| Crystal | Symmetry | System | Functional | Remark | ΔEB(In 3d) w.r.t. perfect bulk (initial-state approx., 1 atom, 4.2 Å from defect center) [eV] |
|---|---|---|---|---|---|
| bixbyite In2O3 | Ia-3 | nearest-neighbor V_O–Zn_In pair, charge +1, on the In site with 6 O at 2.13 to 2.23 Å | r²SCAN | such values missed their lab check, which had only other elements | 0.05 |